Computed values

Q: What does DFT (r2SCAN) give for Sn2CS in P63/mmc?
A: The formation energy is 0.52 eV/atom.

Q: What does PET-OMAD-S (machine-learned potential) give for rhombohedral Pb6SiC3 in R3m, No. 160 (remark: doubtful: it includes the strain energy of another functional's geometry)?
A: The formation energy is 0.73 eV/atom.